Simulation summary

According to DFT-HSE06, a Sn_Te center in trigonal tellurium has a nearest-neighbour Sn–Te distance, charge state 0 of 2.88 Å, a displacement of Sn from the lattice site in charge state 0 of 0.17 Å, a nearest-neighbour Sn–Te distance, charge state -1 of 2.90 Å, a displacement of Sn from the lattice site in charge state -1 of 0.18 Å, a nearest-neighbour Sn–Te distance, charge state -2 of 2.92 Å and a displacement of Sn from the lattice site in charge state -2 of 0.19 Å.